First-principles data

## MgAl2O4 spinel (Fd-3m, No. 227), nickel interstitial defect
HSE06 hybrid DFT results
remark: a lower state may be missing; less sure for a partly filled d or f shell; the host's gap may be too narrow; this method missed its lab check
(2+/+) level relative to the valence band maximum: 3.95 eV
(2+/+) level's depth below the conduction band minimum: 3.23 eV
(+/0) level relative to the valence band maximum: 5.31 eV
(+/0) level's depth below the conduction band minimum: 1.87 eV

## MoSi2 (I4/mmm, No. 139), isolated 2.94 nm thick (110) slab, thickness: 13 atomic layers, top-side adsorbate: ordered F at 5.6 atoms/nm², temperature: 300 K, transport direction: [1-10]
r2SCAN meta-GGA results
remark: not checked against measurements
width-normalised Sharvin conductance GSh/W: 7.45 G₀/nm
ballistic Landauer conductance per cross-sectional area G/A: 0.196 ×10¹⁵ S/m²
area-normalized ballistic conductance relative to bulk: 1.74
ratio of electrical conductivity to that of the bulk for a common constant relaxation time: 1.23
G_bal/G_bal,clean along the same crystal direction: 0.926